Compound & Space group & Case & Functional & Remark & Result \\
\hline
intermetallic MnNi2Cu & Cmmm & uniaxial strain ε = +0.5% along [100] & DFT (LDA) & - & first-shell Mn bond distance (max.) 2.502 Å; average transverse strain -0.158 % \\
intermetallic MnPd2 & Pnma & +1% biaxial strain parallel to (001) & DFT-PBEsol & - & first-shell Mn bond distance (max.) 2.875 Å; strain perpendicular to the (001) plane -0.716 % \\
intermetallic MnFeCoPd & Amm2 & +3% biaxial strain parallel to (001) & DFT-PBE & - & first-shell Mn bond distance (max.) 3.244 Å; strain perpendicular to the (001) plane -2.453 % \\
intermetallic Mn3FePd3Ni & Imm2 & uniaxial strain ε = +3% along [100] & DFT-PBEsol & not the ground state & first-shell Mn bond distance (max.) 2.824 Å; average transverse strain -0.968 % \\